{"formula": "Co2V2O7", "sg": "Fdd2", "xc": "r²SCAN+U", "largest altermagnetic splitting [eV]": 0.29, "mean altermagnetic splitting [eV]": 0.042, "lead of the best altermagnetic order over the best other [meV per magnetic atom]": 0.4}
{"formula": "RbCuCoF6", "sg": "C2/c", "xc": "r2SCAN", "largest altermagnetic splitting [eV]": 0.33, "mean altermagnetic splitting [eV]": 0.087, "lead of the best altermagnetic order over the best other [meV per magnetic atom]": 11.4}
{"formula": "V2PO4N", "sg": "Cc", "xc": "r²SCAN+rVV10", "largest altermagnetic splitting [eV]": 0.21, "mean altermagnetic splitting [eV]": 0.036, "lead of the best altermagnetic order over the best other [meV per magnetic atom]": 0.6}
{"formula": "orthorhombic TmCrO3", "xc": "r²SCAN+U", "largest altermagnetic splitting [eV]": 0.13, "mean altermagnetic splitting [eV]": 0.022, "lead of the best altermagnetic order over the best other [meV per magnetic atom]": 1.7}
{"formula": "AgNi2F6", "sg": "P2_1/c", "xc": "r²SCAN+U", "largest altermagnetic splitting [eV]": 0.21, "mean altermagnetic splitting [eV]": 0.028, "lead of the best altermagnetic order over the best other [meV per magnetic atom]": 5.3}
{"formula": "NiMnO2", "sg": "Fd-3m", "xc": "r2SCAN", "largest altermagnetic splitting [eV]": 0.08, "mean altermagnetic splitting [eV]": 0.016, "lead of the best altermagnetic order over the best other [meV per magnetic atom]": 29.2}
{"formula": "LiNiScS3", "sg": "P6_322", "xc": "r²SCAN+rVV10", "largest altermagnetic splitting [eV]": 0.30, "mean altermagnetic splitting [eV]": 0.039, "lead of the best altermagnetic order over the best other [meV per magnetic atom]": 30.9}
{"formula": "InOsO4", "sg": "P2_1/c", "xc": "r2SCAN", "largest altermagnetic splitting [eV]": 0.44, "mean altermagnetic splitting [eV]": 0.066, "lead of the best altermagnetic order over the best other [meV per magnetic atom]": 1.7}
{"formula": "V4OF6", "sg": "P4/mmm", "xc": "r²SCAN+U", "largest altermagnetic splitting [eV]": 0.70, "mean altermagnetic splitting [eV]": 0.273, "lead of the best altermagnetic order over the best other [meV per magnetic atom]": 3.3}
{"formula": "FeTc3O12", "sg": "R-3c", "xc": "r2SCAN", "largest altermagnetic splitting [eV]": 0.04, "lead of the best altermagnetic order over the best other [meV per magnetic atom]": 1.8}
{"formula": "AgF3", "sg": "R-3c", "xc": "r2SCAN", "largest altermagnetic splitting [eV]": 0.03, "lead of the best altermagnetic order over the best other [meV per magnetic atom]": 37.7}
{"formula": "V2F7", "sg": "Pna2_1", "xc": "r²SCAN+U+rVV10", "largest altermagnetic splitting [eV]": 0.10, "mean altermagnetic splitting [eV]": 0.016, "lead of the best altermagnetic order over the best other [meV per magnetic atom]": 0.2}
{"formula": "KCuF4", "sg": "I4/mcm", "xc": "r2SCAN", "largest altermagnetic splitting [eV]": 0.04, "lead of the best altermagnetic order over the best other [meV per magnetic atom]": 8.5}
{"formula": "SrReOF4", "sg": "C2/c", "xc": "r2SCAN", "largest altermagnetic splitting [eV]": 0.02, "mean altermagnetic splitting [eV]": 0.005, "lead of the best altermagnetic order over the best other [meV per magnetic atom]": -0.1}
{"formula": "VTcBr6", "sg": "P4_2/m", "xc": "r²SCAN+U+rVV10", "largest altermagnetic splitting [eV]": 0.58, "mean altermagnetic splitting [eV]": 0.164, "lead of the best altermagnetic order over the best other [meV per magnetic atom]": 0.6}
{"formula": "LiNbO3-type PbNiO3", "xc": "r²SCAN+U+rVV10", "largest altermagnetic splitting [eV]": 0.21, "mean altermagnetic splitting [eV]": 0.036, "lead of the best altermagnetic order over the best other [meV per magnetic atom]": 13.6}
{"formula": "LTO La2NiO4", "xc": "r²SCAN+U", "largest altermagnetic splitting [eV]": 0.14, "mean altermagnetic splitting [eV]": 0.015, "lead of the best altermagnetic order over the best other [meV per magnetic atom]": -0.2}
{"formula": "V2Cl5F", "sg": "Fdd2", "xc": "r²SCAN+U", "largest altermagnetic splitting [eV]": 0.14, "mean altermagnetic splitting [eV]": 0.032, "lead of the best altermagnetic order over the best other [meV per magnetic atom]": 3.1}
{"formula": "CaMn2Cu3P3", "sg": "Amm2", "xc": "r2SCAN", "largest altermagnetic splitting [eV]": 0.69, "mean altermagnetic splitting [eV]": 0.118, "lead of the best altermagnetic order over the best other [meV per magnetic atom]": 33.0}
{"formula": "Fe2GeSe5", "sg": "C2", "xc": "r2SCAN", "largest altermagnetic splitting [eV]": 0.38, "mean altermagnetic splitting [eV]": 0.070, "lead of the best altermagnetic order over the best other [meV per magnetic atom]": 21.7}
{"formula": "NiAs-type MnO", "xc": "r²SCAN+U", "largest altermagnetic splitting [eV]": 0.76, "mean altermagnetic splitting [eV]": 0.100, "lead of the best altermagnetic order over the best other [meV per magnetic atom]": 2.4}
{"formula": "Mn2VO5", "sg": "C2/c", "xc": "r²SCAN+U", "largest altermagnetic splitting [eV]": 0.26, "mean altermagnetic splitting [eV]": 0.080, "lead of the best altermagnetic order over the best other [meV per magnetic atom]": 4.3}
{"formula": "FeSbO4", "sg": "Pnc2", "xc": "r²SCAN+U", "largest altermagnetic splitting [eV]": 0.35, "mean altermagnetic splitting [eV]": 0.038, "lead of the best altermagnetic order over the best other [meV per magnetic atom]": 2.4}
{"formula": "Cr2O(PO4)", "sg": "C2/c", "xc": "r²SCAN+U", "largest altermagnetic splitting [eV]": 0.14, "mean altermagnetic splitting [eV]": 0.049, "lead of the best altermagnetic order over the best other [meV per magnetic atom]": 0.5}